DFT results

Within DFT-HSE06, interstitial phosphorus in SrLi4P2 (R-3m) (remark: further charges may be stable) is found to have an ε(+3/0) − Ev of 0.34 eV, an Ec − ε(+3/0) of 1.31 eV, an ε(0/-1) − Ev of 0.46 eV and an Ec − ε(0/-1) of 1.20 eV.

Within DFT-HSE06, a substitutional sulfur impurity at the oxygen site in ZnSeO3 (Pnma) (Wyckoff 8d, x = 0.19, y = 0.08, z = 0.37) (remark: further charges may be stable) is found to have an ε(+4/+3) − Ev of 0.32 eV, an Ec − ε(+4/+3) of 4.85 eV, an ε(+3/+2) − Ev of 0.66 eV, an Ec − ε(+3/+2) of 4.51 eV, an ε(+2/0) − Ev of 1.35 eV and an Ec − ε(+2/0) of 3.83 eV.

A magnesium-site vacancy in Al2MgS4 (R-3m) was studied in DFT-HSE06 (remark: further charges may be stable), where its ε(+2/0) − Ev equals 0.43 eV, its Ec − ε(+2/0) equals 2.56 eV, its ε(0/-2) − Ev equals 1.18 eV and its Ec − ε(0/-2) equals 1.80 eV.

O on F's site in C16H8F4N2S2 (P21/c) (site 4e at 0.17 0.05 0.11) was studied in r2SCAN+rVV10 with HSE06 band edges, where its ε(0/-1) − Ev equals 1.83 eV and its Ec − ε(0/-1) equals 1.98 eV.

Within DFT-HSE06, a pair made of a substitutional nitrogen impurity at the oxygen site and a hydrogen interstitial defect in anatase TiO2 (I4_1/amd) (remark: the host may rearrange around N_O–H_i(+8); N_O–H_i(+8) may not be converged; N_O–H_i(+6) may not be converged) is found to have an ε(+8/+6) − Ev of 1.29 eV and an Ec − ε(+8/+6) of 2.36 eV.

Be on Si's site in Cu2BeSiS4 (I-42m) was studied in DD-RSH-CAM (remark: further charges may be stable), where its ε(0/-1) − Ev equals 0.99 eV, its Ec − ε(0/-1) equals 2.30 eV, its ε(-1/-2) − Ev equals 1.31 eV and its Ec − ε(-1/-2) equals 1.98 eV.

A substitutional phosphorus impurity at the sulfur site in 3R-WS2 (Wyckoff position 3a (0, 0, 0.42)) was studied in DFT-HSE06, where its ε(0/-1) − Ev equals 0.09 eV and its Ec − ε(0/-1) equals 1.51 eV.

Within DFT-HSE06, interstitial oxygen in CaH2P2O7 (C2/c) (remark: further charges may be stable) is found to have an ε(+2/+1) − Ev of 0.51 eV, an Ec − ε(+2/+1) of 7.19 eV, an ε(+1/0) − Ev of 2.21 eV, an Ec − ε(+1/0) of 5.49 eV, an ε(0/-2) − Ev of 3.09 eV and an Ec − ε(0/-2) of 4.61 eV.

Within r2SCAN with HSE06 band edges, a substitutional silicon impurity at the gallium site in Ga8SbAs7 (F-43m) (Wyckoff position 16e at (0.13, 0.13, 0.13)) is found to have an ε(+1/0) − Ev of 0.91 eV and an Ec − ε(+1/0) of 0.01 eV.

Within r2SCAN with HSE06 band edges, a hydrogen interstitial defect in YSrF5 (C2/c) is found to have an ε(+1/-1) − Ev of 6.20 eV and an Ec − ε(+1/-1) of 3.28 eV.

Within DFT-HSE06, a substitutional oxygen impurity at the phosphorus site in CuPt-ordered Ga2AsP (R3m) (remark: further charges may be stable) is found to have an ε(+1/-1) − Ev of 1.02 eV and an Ec − ε(+1/-1) of 0.83 eV.

Within DD-RSH-CAM, As on Zr's site in monoclinic ZrO2 (P21/c) is found to have an ε(+1/-1) − Ev of 3.02 eV and an Ec − ε(+1/-1) of 3.25 eV.

Pd on Ba's site in BaPdS2 (Cmcm) was studied in r2SCAN+rVV10 with HSE06 band edges, where its ε(0/-2) − Ev equals 1.19 eV and its Ec − ε(0/-2) equals 0.01 eV.

Ca on Ag's site in AgPO3 (P21/c) was studied in r2SCAN with HSE06 band edges, where its ε(+1/-1) − Ev equals 2.84 eV and its Ec − ε(+1/-1) equals 0.98 eV.

N vacancy in TaON (C2/m) (site 4i at 0.05 0 0.86) was studied in DD-RSH-CAM, where its ε(+3/+1) − Ev equals 2.86 eV and its Ec − ε(+3/+1) equals 1.01 eV.

An iron interstitial defect in Si2CN4 (Aea2) was studied in DD-RSH-CAM (remark: further charges may be stable), where its ε(+2/+1) − Ev equals 3.79 eV, its Ec − ε(+2/+1) equals 3.67 eV, its ε(+1/-1) − Ev equals 4.79 eV, its Ec − ε(+1/-1) equals 2.67 eV, its ε(-1/-2) − Ev equals 6.24 eV and its Ec − ε(-1/-2) equals 1.22 eV.